| Crystal | Case | Functional | Mean distance from O to 3 Ga neighbours (for the defect's O, 64-site cell, one k-point) [Å] | Mean distance from Si to 4 Ga neighbours (for the defect's Si, 64-site cell, one k-point) [Å] |
|---|---|---|---|---|
| gallium arsenide | Si incorporated on the As sublattice paired with O incorporated on the As sublattice, charge state 0, Cs symmetry | PBEsol at r²SCAN's lattice | 2.020 | 2.371 |